DFT results

- yttrium ruthenium selenide (Y$_7$Ru$_2$Se$_2$) in Imm2, no. 44: r2SCAN Bader partial charge averaged over Y sites 1.31 e, Bader partial charge averaged over Ru sites -2.97 e, Bader partial charge averaged over Se sites -1.62 e
- Y6ZnIn2 in P-62m: r2SCAN minimum Y–Zn interatomic distance 2.94 Å, minimum Y–In interatomic distance 3.30 Å